Calculated properties

When trigonal ordered Si0.5Ge0.25Sn0.25 in P3m1, no. 156 is calculated with DFT (PBE) (remark: doubtful), the density of states within about 0.2 eV of the Fermi level is 0.040 states/eV per atom. We ran DFT (PBEsol) on the (101) surface of ThCr2Si2-type Co2SrP2 (7.1 Å thick film) and found that its density of states within about 0.2 eV of the Fermi level is 0.536 states/eV per atom and its largest spin moment on one atom is 0.000 μB. We ran DFT (PBEsol) on the (0001) surface of trigonal Ce2O3 in P-3m1, no. 164 (5.9 Å thick film) (remark: doubtful) and found that its density of states within about 0.2 eV of the Fermi level is 1.838 states/eV per atom. When the (001) surface of HfZrN2 in I41/amd (6.8 Å film) is calculated with DFT (PBE), the density of states within about 0.2 eV of the Fermi level is 0.376 states/eV per atom. When the (110) surface of cubic SnLiMg in F-43m, no. 216 (4.5 Å thick film) is calculated with DFT (PBEsol), the density of states within about 0.2 eV of the Fermi level is 0.806 states/eV per atom. We ran DFT (PBEsol) on the (100) surface of orthorhombic Fe2ThCSi in Cmcm, no. 63 (7.7 Å thick film) and found that its density of states within about 0.2 eV of the Fermi level is 0.848 states/eV per atom, its spin polarisation near the Fermi level is -26.86 % and its largest spin moment on one atom is 1.040 μB. We ran DFT (PBEsol) on tetragonal RuTiGe in P4/nmm, no. 129 and found that its density of states within about 0.2 eV of the Fermi level is 0.447 states/eV per atom. We ran DFT (PBEsol) on the (100) surface of monoclinic CoGe in C2/m (11.4 Å film) and found that its density of states within about 0.2 eV of the Fermi level is 0.728 states/eV per atom. When TiP-type HfAs is calculated with DFT (PBEsol), the density of states within about 0.2 eV of the Fermi level is 0.273 states/eV per atom. We ran DFT (r2SCAN) on the (010) surface of orthorhombic Sn2V in Fddd, no. 70 (9.5 Å thick film) and found that its density of states within about 0.2 eV of the Fermi level is 0.672 states/eV per atom. We ran vdW-DF-cx on the (11-20) surface of RhCo in P-6m2 (6.5 Å film) and found that its density of states within about 0.2 eV of the Fermi level is 1.601 states/eV per atom, its spin polarisation near the Fermi level is -28.08 % and its largest spin moment on one atom is 1.926 μB. When the (0001) surface of Ti3N2 in R-3c (9.5 Å film) is calculated with r2SCAN+rVV10, the density of states within about 0.2 eV of the Fermi level is 0.733 states/eV per atom. We ran vdW-DF-C09 on the (100) surface of monoclinic InAg in C2/m, no. 12 (4.9 Å thick film) (remark: doubtful) and found that its density of states within about 0.2 eV of the Fermi level is 0.443 states/eV per atom. When orthorhombic ordered W0.5Mo0.5 in Cmmm, no. 65 is calculated with DFT (PBE), the density of states within about 0.2 eV of the Fermi level is 0.558 states/eV per atom. We ran DFT (PBE) on the (0001) surface of La3Sc in P63/mmc (11.3 Å film) and found that its density of states within about 0.2 eV of the Fermi level is 1.617 states/eV per atom. When a two-dimensional structure of tetragonal SnCuO2 in P4mm, no. 99 (3-layer) is calculated with r2SCAN+D3(BJ) (remark: doubtful), the density of states within about 0.2 eV of the Fermi level is 0.303 states/eV per atom.